Relaxed structures from a DFT study of interstitial O in amorphous In-Ga-Zn oxide (In:Ga:Zn = 3:1:2)

They can include metastable forms and reference structures, such as a clean host or a free molecule. Learned potentials proposed many of the starting structures, and made any amorphous part.

A periodic cell (Ga12In36O97Zn24, charge -1, net moment 1 μB), relaxed in HSE06:
169
Lattice="12.9333 0 0 0 12.9333 0 0 0 12.9333" pbc="T T T"
O 4.088 11.473 0.041
Zn 3.243 3.251 0.149
O 7.169 6.686 0.22
O 8.066 4.091 0.292
O 7.122 10.59 0.313
Ga 1.04 4.98 0.47
O 7.628 0.731 0.637
In 6.179 4.781 0.769
O 10.586 12.721 0.836
O 10.298 2.917 0.943
O 4.32 5.493 1
In 8.915 11.523 1.084
O 0.214 0.495 1.246
O 12.214 4.968 1.217
Zn 11.22 6.662 1.198
Ga 0 11.608 1.227
O 1.829 6.515 1.296
Zn 8.562 7.699 1.28
O 12.15 8.407 1.365
In 1.317 8.598 1.388
Zn 5.967 9.242 1.357
O 1.971 3.739 1.553
O 9.692 9.601 1.589
O 1.691 10.83 1.833
In 3.645 11.708 2.053
O 5.659 12.554 2.143
In 10.862 1.326 2.22
O 3.052 0.709 2.336
In 8.943 4.209 2.261
O 9.605 6.312 2.264
Ga 7.24 0.972 2.51
O 7.221 8.362 2.611
Ga 11.174 9.381 2.647
In 3.148 5.298 2.709
O 8.768 2.101 2.824
O 4.813 10.028 2.797
O 12.222 10.848 2.798
O 6.922 4.864 2.858
O 8.092 12.14 2.946
In 1.197 1.262 3.006
O 12.464 2.423 3.156
Zn 4.102 1.897 3.433
O 6.017 1.993 3.426
In 12.501 4.454 3.375
O 4.322 6.858 3.537
O 1.6 8.629 3.464
In 6.269 11.272 3.739
O 10.392 4.248 3.822
O 12.162 6.516 3.849
In 6.417 6.758 3.8
O 10.702 0.234 3.974
O 4.097 3.861 3.969
Zn 8.501 8.856 4.027
O 1.498 5.201 4.108
In 1.046 10.683 4.108
In 3.705 8.736 4.215
O 10.462 8.873 4.246
In 10.201 6.303 4.382
O 0.635 12.715 4.578
O 2.362 1.888 4.672
Zn 9.348 2.459 4.664
In 6.187 3.634 4.723
O 3.096 10.704 4.764
In 9.088 12.163 4.822
O 8.322 7.037 4.87
In 0.858 7.203 4.976
O 7.771 10.355 5.026
O 8.008 0.851 5.303
In 2.421 3.805 5.423
O 5.578 8.32 5.354
O 5.499 12.232 5.416
O 6.117 5.577 5.626
In 11.81 0.514 5.728
O 8.163 3.735 5.688
O 2.704 7.675 5.832
O 0.2 9.723 5.776
Zn 11.203 9.855 5.752
Zn 1.854 0.539 5.984
O 10.659 2.186 6.088
Ga 4.09 11.36 6.182
In 4.411 6.584 6.282
O 10.534 11.705 6.294
O 0.494 3.776 6.392
O 5.544 2.611 6.532
O 10.307 5.837 6.536
In 8.04 5.685 6.605
In 6.516 0.795 6.679
In 6.83 9.23 6.722
O 3.504 4.777 6.86
O 12.819 6.886 6.855
O 2.876 12.314 7.118
O 0.259 0.76 7.325
O 2.933 2.166 7.41
In 9.238 2.763 7.425
In 12.04 4.851 7.39
O 4.885 10.206 7.435
O 10.693 9.279 7.531
Zn 10.879 7.426 7.587
Zn 0.418 9.983 7.632
O 7.696 7.521 7.677
Zn 0.994 2.531 7.763
Ga 4.424 3.396 7.792
O 7.698 10.64 8.007
O 8.076 1.219 8.077
O 4.541 7.378 8.216
In 9.805 10.99 8.194
O 5.328 0.053 8.301
Ga 3.584 0.665 8.335
Zn 1.143 7.013 8.316
O 8.437 4.472 8.369
O 10.986 3.408 8.724
O 5.345 4.691 8.802
O 1.629 8.863 8.797
In 3.655 9.141 8.783
O 12.796 11.003 9.106
Zn 0.465 12.796 9.129
In 6.03 11.23 9.176
O 12.623 5.762 9.287
O 2.342 5.897 9.345
Ga 4.168 5.969 9.345
O 10.054 6.847 9.317
Ga 8.292 7.388 9.405
O 4.224 2.455 9.597
O 0.924 3.25 9.582
Zn 9.939 4.83 9.6
O 9.94 12.342 9.63
O 2.313 0.444 9.651
Zn 7.008 4.304 9.696
In 8.293 0.769 10.042
Zn 11.975 2.503 10.175
O 4.961 9.776 10.247
Zn 2.419 2.353 10.342
Ga 1.077 4.973 10.36
O 7.552 6.053 10.496
O 7.697 8.732 10.519
O 7.141 2.562 10.613
Zn 11.509 6.814 10.688
In 0.693 9.875 10.739
O 12.538 0.696 10.804
O 2.458 10.856 10.845
O 7.152 12.049 10.753
O 12.045 8.628 10.937
O 4.585 6.561 11.008
Ga 5.393 2.275 11.06
O 9.741 1.486 11.345
Zn 7.983 10.397 11.364
O 4.99 0.542 11.473
O 10.385 4.947 11.507
In 6.238 7.653 11.532
In 3.064 12.693 11.545
In 10.876 12.586 11.566
O 2.231 4.807 11.911
O 0.02 5.983 11.884
O 12.679 3.22 11.977
Zn 3.734 9.786 11.961
O 9.706 10.856 12.032
O 2.364 1.646 12.178
Zn 8.707 5.81 12.161
O 2.098 8.554 12.386
Zn 0.456 1.478 12.51
O 12.497 10.914 12.511
O 5.087 3.255 12.587
In 3.326 6.776 12.627
In 10.955 9.28 12.555
Zn 8.626 2.255 12.729
O 9.986 7.405 12.694
Ga 11.262 3.954 12.786
O 4.864 8.462 12.924
In 6.054 12.403 12.881
